Calculated properties

PET-OMat-S (machine-learned potential) predicts that ordered Hf0.5Zr0.5 (space group P-6m2) (-1.5% biaxial strain in the (0001) plane) has a lowest optical phonon at the zone centre (negative if imaginary) of 70.58 cm⁻¹. MACE-MPA-0 (machine-learned potential) gives Zn3SeTe2 (space group I-4m2) a lowest optical phonon at the zone centre (negative if imaginary) of 49.06 cm⁻¹. PET-MAD-S 1.6 (machine-learned potential) predicts that InAuS3 (space group C2/c) has a lowest optical phonon at the zone centre (negative if imaginary) of 36.59 cm⁻¹. rigid-ion Morse (force field) predicts that cubic BaTiO3 (space group Pm-3m) (-1.6% uniaxial strain along [110]) has a lowest optical phonon at the zone centre (negative if imaginary) of 189.8 cm⁻¹. SevenNet-0 (machine-learned potential) predicts that TaZrCSi (space group R3m) has a lowest optical phonon at the zone centre (negative if imaginary) of 129.1 cm⁻¹. GGA-PBEsol gives In2SiF6 (space group Fm-3m) a lowest optical phonon at the zone centre (negative if imaginary) of 38.77 cm⁻¹, a mean electronic relative permittivity of 2.986, a long-wavelength refractive index (mean over directions) of 1.728 and a birefringence (extraordinary less ordinary index) of 0.000. PET-OMAD-S (machine-learned potential) gives K6Cl5I (space group Cmmm) a lowest optical phonon at the zone centre (negative if imaginary) of 30.86 cm⁻¹. PET-OMat-S (machine-learned potential) gives Nb3ZrHfN5 (space group Imm2) a lowest optical phonon at the zone centre (negative if imaginary) of -154.6 cm⁻¹.